ZrSi<sub>2</sub>(021) [Cmcm]/TiN(100) [Fm-3m] interface | r2SCAN+rVV10 | work of separation: 1.45 J/m² | shortest distance across: 1.87 Å | contact potential: 2.05 eV
Na(110) [Im-3m]/KErTe<sub>2</sub>(0001) [R-3m] interface, lattice match 2 | r2SCAN+rVV10 (remark: this method failed a lab check: work of separation) | work of separation: 0.275 J/m²
Cu<sub>3</sub>VS<sub>4</sub>(110) [P-43m]/SiC(110) [F-43m] interface | r2SCAN+rVV10 | work of separation: 1.35 J/m² | shortest distance across: 1.97 Å | interface dipole: -0.883 eV
Cmmm Ta5B6(111) on C2/m TiO(20-1) | r2SCAN+rVV10 | work of separation: 2.88 J/m² | shortest distance across: 2.17 Å | contact potential: 1.58 eV
TiN(100) [Fm-3m]/HfN(100) [Fm-3m] interface | r2SCAN+rVV10 | work of separation: 1.35 J/m² | shortest distance across: 2.34 Å | contact potential: 0.658 eV
SnO<sub>2</sub>(100) [P4<sub>2</sub>/mnm]/Al<sub>2</sub>O<sub>3</sub>(01-12) [R-3c] interface, lattice match 2 | r2SCAN+rVV10 | work of separation: 1.73 J/m² | shortest distance across: 1.83 Å | interface dipole: 1.94 eV
Pt(111) [Fm-3m]/Mg(10-11) [P6<sub>3</sub>/mmc] interface, lattice match 3 | r2SCAN+rVV10 | work of separation: 3.97 J/m² | shortest distance across: 2.52 Å | contact potential: 1.97 eV
6H SiC(0001)B/MoTe<sub>2</sub>(0001) [P6<sub>3</sub>/mmc] interface | r2SCAN+rVV10 | work of separation: 0.704 J/m² | shortest distance across: 2.64 Å | interface dipole: 0.618 eV
Pm-3m BaNbO3(100) on Im-3m Fe(100) | r2SCAN+rVV10 | work of separation: 3.43 J/m² | shortest distance across: 1.96 Å | contact potential: -1.36 eV
R-3m Sr3P2O8(0001) on R3m MoS2(0001) | r2SCAN+rVV10 | work of separation: 0.363 J/m² | shortest distance across: 3.34 Å | interface dipole: -0.458 eV
YAg(110) [Pm-3m]/ZnAl<sub>2</sub>S<sub>4</sub>(110) [Fd-3m] interface | r2SCAN+rVV10 (remark: this method failed a lab check: work of separation) | work of separation: 1.66 J/m²
P63/mcm Y5Si3(10-10) on Fm-3m TiN(100) | r2SCAN+rVV10 | work of separation: 1.68 J/m² | shortest distance across: 2.31 Å | contact potential: 0.177 eV